Simulation summary

r2SCAN+rVV10 predicts that a CoAl(001)/PbZr0.5Ti0.5O3(001)/CoAl(001) capacitor (P4mm film, Co-terminated electrodes) under short-circuit boundary conditions (16 cation planes thick, ending in (Zr,Ti)O2 below and PbO above, ordered alloy, CsCl-type CoAl strained to fit the film, abrupt single-domain model, polarized toward the top interface, planes counted from the interface that the polarization points away from) (remark: not checked against measurements) has a LDOS at E_F (cation plane 13) of 0.0020 per eV per cation, a LDOS at E_F (cation plane 14) of 0.011 per eV per cation, a LDOS at E_F (cation plane 15) of 0.055 per eV per cation and a LDOS at E_F (cation plane 16) of 0.27 per eV per cation. r2SCAN-D4//ωB97X-D3(BJ) gives gaseous Cr(CO)4(CNMe)⁺ (quartet, cation of: tetracarbonyl(methyl isocyanide)chromium) (remark: a ground state's spin is unsure) a change in electronic energy from quartet to doublet of -0.15 eV. r2SCAN gives an O atom (bonded to 3 In and 1 Ga; 3.45 Å from the defect) at an O vacancy (charge 0; the missing O was bonded to 3 In and 2 Zn; nearest metals In at 1.5 Å, In at 2.3 Å, In at 2.4 Å, Zn at 2.4 Å and Zn at 2.5 Å) in amorphous In-Ga-Zn oxide (In:Ga:Zn = 4:1:1) (remark: such values missed their lab check; a learned potential made the glass) a ¹⁷O NMR quadrupolar coupling parameter C_Q of -1.48 MHz and a η_Q of 0.79. PBEsol predicts that the [1-11] step on the (110) surface of WSi2 (tungsten disilicide) (C11b phase, 13.7 Å terraces on the (4 3 -1) vicinal, unreconstructed step one layer high, edge termination lowest in energy in PBEsol at mid μ, least-coordinated Si is 5-fold coordinated, stoichiometric, the W atom with 9 neighbours in a 3.13 Å sphere) has a displacement Δz from the ideal bulk site along the outward normal of the vicinal surface of -0.01 angstrom, an average relative bond-length change Δd/d_bulk of 0.0 % and an occupied d-band center relative to the Fermi level of -2.63 eV.